First-principles data

| Formula | Case | Method | Substitution energy [eV] |
|---|---|---|---|
| orthorhombic lanthanum lutetium oxide | substitutional titanium impurity at the lutetium site, 1 out of 8 | PBEsol | 1.80 |